Computed values

crystal, symmetry, system, functional, remark, result
Hf6SnBi2, P-62m, P-62m order with 42% unlike pairs, HSE06, doubtful: it includes the strain energy of another functional's geometry, heat of formation -0.2 eV per atom
Ti2TaMoRh2, P4mm, -, PBEsol, -, cell volume per atom 15 Å3/atom
C12H12CrO6, R3, at 1 GPa, rVV10, -, minimum optical phonon frequency ω_min at the Γ point (imaginary modes negative) 81.22 cm-1
Fe1 Hf2 Re3, R-3m, -, PBEsol, -, cell volume per atom 16 Å3/atom
Ti2O3, Ia-3, -, LDA, -, N(E) within ~0.4 eV of EF 0.843 states/eV per atom; degree of spin polarisation around EF 14.36 %; highest spin moment of any atom 0.730 μ_B
Hg3 Mg1 S2 Se2, Fmm2, -, M08-HX, -, computed lowest direct bandgap 3.220 eV
Cu1 Pd2 Pt1, P4/mmm, -, HSE06, -, bulk modulus B0 188 GPa
Ti2CoPd3Ge3, Amm2, -, SOGGA, doubtful: it includes the strain energy of another functional's geometry, heat of formation -0.5 eV per atom
Fe1 H6 Rb3, Fm-3m, -, r2SCAN, -, highest spin moment of any atom 0.991 μ_B
Ta4GaGeC2, P-6m2, -, TM, doubtful: it includes the strain energy of another functional's geometry, heat of formation -0.6 eV per atom
Mo1 Nb1 W1, C2/m, under 4 GPa, r2SCAN, "doubtful: the average over energy may be far from the value at the Fermi level itself, and can even change the other way", N(E) within ~0.2 eV of EF 0.461 states/eV per atom
Ag2 Al1 Cu4, R3m, -, PET-OMat-S (machine-learned potential), -, heat of formation 0.1 eV per atom